Computed values

compound	symmetry	theory	remark	formation energy [eV/atom]
NiPtCuAl5	P4mm, No. 99	DFT-r2SCAN	-	-0.5
TiWS3Se	P3m1, No. 156	HSE06+D3(BJ)	-	-1.1
MnPd11	Immm	PET-OMat-S (machine-learned potential)	not the ground state	-0.1
Mo3Ga4	Immm, No. 71	DFT-PBEsol	-	0.0
Cd2Hg2ZnSe5	I-4m2, No. 119	DFT-PBEsol	-	-0.4
CaAuBi	P6_3/mmc, No. 194	WC	-	-0.7
Ag2Co8Ni	C2/m, No. 12	DFT-HSE06	doubtful: it includes the strain energy of another functional's geometry	0.1
La3Pd4Pb4	Immm, No. 71	DFT-PBEsol	-	-0.6
Ga2GeO5	Cmcm, No. 63	DFT-r2SCAN	-	-2.0
MoNbSe2Te2	P3m1, No. 156	rev-vdW-DF2	doubtful: it includes the strain energy of another functional's geometry	-0.4
Sn5S2Se2Te	C2/m, No. 12	DFT-PBEsol	-	-0.4
Sr2PtZn3Ga4	P-4m2, No. 115	r²SCAN+SOC	-	-0.5
MgLaNi2Al2	P-3m1, No. 164	vdW-DF-cx	doubtful: it includes the strain energy of another functional's geometry	-0.4
MgZnMo2As4	P-3m1, No. 164	MACE-MPA-0 (machine-learned potential)	doubtful: it relaxed to a cell whose proportions differ from the given one's by over 8%	-0.2
CuAl2PSe2	I-4m2, No. 119	DFT-r2SCAN	-	-0.7
YbPd2Pt	P4/mmm, No. 123	DFT-HSE06	-	-0.6
Rb3FeO4	I4/mmm	DFT-r2SCAN	-	-1.4
Hf2ZrS4Se2	P-3m1, No. 164	HSE06+D3(BJ)	doubtful: it includes the strain energy of another functional's geometry	-1.7
CaZrNb2O8	I-4m2, No. 119	DFT-r2SCAN	-	-3.2
Ir2Pt3Ni2	R3m, No. 160	BEEF-vdW	doubtful: it includes the strain energy of another functional's geometry	0.1
CaHgZnSi2	I-4m2	DFT-r2SCAN	-	-0.2
SrMgHg2In2	P-3m1, No. 164	WC	-	-0.4
Ga4AlP3As2	Imm2, No. 44	DFT (LDA)	doubtful: it includes the strain energy of another functional's geometry	-0.4
Ta2Ni5Pd5	Pmmm	DFT-r2SCAN	-	-0.2
Ti4AlSiC2	P-6m2, No. 187	DFT-PBEsol	-	-0.8
Ca2Pt4AgSb3	P-4m2, No. 115	DFT-HSE06	doubtful: it includes the strain energy of another functional's geometry	-0.8
CuSn2Zn3O6	P4mm, No. 99	PBEsol+D3(BJ)	doubtful: it includes the strain energy of another functional's geometry	-1.0
Ba2MgSeO6	Fm-3m, No. 225	vdW-DF-cx	doubtful: it includes the strain energy of another functional's geometry	-2.3
Cd7Se3Te4	R3m	PBEsol+D3	-	-0.3
Cu4AgAl5	P4/mmm, No. 123	AM05	-	-0.1
Hg7S2Se2Te3	R3m, No. 160	r²SCAN-L	doubtful: it includes the strain energy of another functional's geometry	-0.1
TlNiAlF6	P312	optB88-vdW	-	-2.9